First-principles data

| formula | space group | case | method | result |
|---|---|---|---|---|
| Ti3C | P6322 | - | r2SCAN | ΔHf -0.47 eV atom⁻¹ |
| Th3AuAsSe | Imm2 | (103) surface | r²SCAN+rVV10 | specific surface energy 1.09 J m-2 |
| Cs2AuI | Fm-3m | - | r²SCANh | magnetic moment per atom 0.00 μB per atom |
| tetragonal strontium scandium oxide (SrScO2) | P4/mmm, #123 | - | r²SCAN+rVV10 | cell volume per atom 15.1 Å3/atom |